{"compound": "Ag₂B₂SSe₃", "space_group": "P1, no. 1", "system": "P1 order with 42% unlike pairs", "method": "HSE06", "ρ_calc [g/cm³]": 5.767, "nearest-neighbor distance averaged over all atoms [Å]": 2.156, "length of lattice vector a [Å]": 5.702, "b-axis length [Å]": 6.010, "lattice constant c [Å]": 9.983}
{"compound": "CuCl₂", "system": "free-standing 2D crystal, +1.2% uniaxial strain in its plane, at right angles to a shortest lattice vector", "method": "r2SCAN", "magnetization M [μ_B/atom]": 0.33}
{"compound": "Cs₄Pb₂Cl₄IBr₃", "space_group": "Amm2, no. 38", "method": "HSE06", "theoretical energy band gap [eV]": 3.30}
{"compound": "HfZrS₂Te₂", "system": "free-standing 2D crystal, +0.5% uniaxial strain in its plane, at right angles to a shortest lattice vector", "method": "PBEsol", "lowest optical phonon frequency at Γ (imaginary shown as negative) [cm^-1]": 62.18}
{"compound": "Sb2SeS2", "system": "sheet, +1.5% biaxial strain in its plane", "method": "PBEsol+D3(BJ)", "directional harmonic mean hole mass ⟨1/m_h*⟩⁻¹ [mₑ]": 0.739}
{"compound": "LaAuSe", "space_group": "P4/nmm, no. 129", "method": "PBEsol", "remark": "doubtful: the gap is so narrow that the bands may be crossed or inverted", "theoretical energy band gap [eV]": 0.05}
{"compound": "Sr2NiCuAs2", "space_group": "P-6m2", "method": "LDA", "ΔE_f [eV per atom]": -0.79}
{"compound": "Ti₂IrAl₅", "space_group": "C2/m, no. 12", "method": "r2SCAN", "ρ_calc [g/cm³]": 5.738, "nearest-neighbor distance averaged over all atoms [Å]": 2.749, "length of lattice vector a [Å]": 9.633, "b-axis length [Å]": 5.628, "lattice constant c [Å]": 5.498, "lattice parameter β (conventional cell) [deg]": 124.8}
{"compound": "Zn₂GeSiAs₄", "space_group": "P1, no. 1", "method": "PET-OMat-S (machine-learned potential)", "ΔE_f [eV per atom]": -0.13}
{"compound": "LiZn₂ScO₄", "space_group": "I4̄2m, no. 121", "method": "r²SCAN0", "theoretical energy band gap [eV]": 5.38}
{"compound": "Na6CdSn2", "space_group": "C2/m", "method": "revTPSS", "DOS within ~0.2 eV of E_F [states/eV per atom]": 0.139}
{"compound": "Ge₂H₁₂Al₂N₂", "space_group": "P2₁/c, no. 14", "method": "HISS", "conduction-band effective mass [mₑ]": 0.83}
{"compound": "HfSn₃S₆Se₂", "space_group": "P3m1, no. 156", "method": "PET-OMAD-S+D3(BJ) (machine-learned potential)", "bulk elastic modulus [GPa]": 44}
{"compound": "La₂AuHgSi₂", "space_group": "P6̄m2, no. 187", "method": "SevenNet-0 (machine-learned potential)", "stiffness matrix element C44 [GPa]": 21.81, "VRH Poisson's ratio": 0.377, "longitudinal acoustic velocity (polycrystalline average) [km s⁻¹]": 3.460, "transverse wave speed c_T in a polycrystalline solid [km s⁻¹]": 1.537, "Debye temperature (elastic) [K]": 177.6}
{"compound": "Pb₆Cd₄Se₄TeS₅", "space_group": "Pm, no. 6", "system": "-4.5% uniaxial strain along [100]", "method": "PBEsol", "E(ε) − E(0) [meV/atom]": 9.857, "σ_uniaxial (tensile > 0) [GPa]": -2.707}
{"compound": "Ti₃In₂", "space_group": "R3̄m, no. 166", "method": "PET-OMat-S (machine-learned potential)", "cell volume per atom [A^3/atom]": 19.1}
{"compound": "V₂CrIr₉", "space_group": "P4/mmm, no. 123", "method": "r2SCAN", "transverse wave speed c_T in a polycrystalline solid [km s⁻¹]": 3.461, "Debye temperature (elastic) [K]": 475.2}
{"compound": "Hg₃Pb₂S₂Te₃", "space_group": "Cm, no. 8", "method": "r2SCAN", "conduction-band effective mass [mₑ]": 0.40}
{"compound": "Ru5Ge2Si3", "space_group": "P2/m", "system": "on the lattice of Co5Ge2Si3", "method": "PBEsol", "DOS within ~0.2 eV of E_F [states/eV per atom]": 0.222}
{"compound": "B2NAs", "space_group": "P3m1", "system": "on the lattice of B2NP", "method": "r2SCAN", "DOS within ~0.4 eV of E_F [states/eV per atom]": 0.285}
{"compound": "PuIn₂", "space_group": "P6/mmm, no. 191", "method": "rMS-RPBEl", "remark": "not the ground state", "magnetization M [μ_B/atom]": 2.01}
{"compound": "SrZnYTaO₆", "space_group": "F4̄3m, no. 216", "method": "SevenNet-0 (machine-learned potential)", "lowest optical phonon frequency at Γ (imaginary shown as negative) [cm^-1]": -280.5}
{"compound": "InB₂", "space_group": "P6/mmm, no. 191", "method": "HSE06", "theoretical energy band gap [eV]": 0.00}
{"compound": "Tl2PdF3I", "space_group": "Amm2", "method": "PBEsol", "theoretical energy band gap [eV]": 0.53}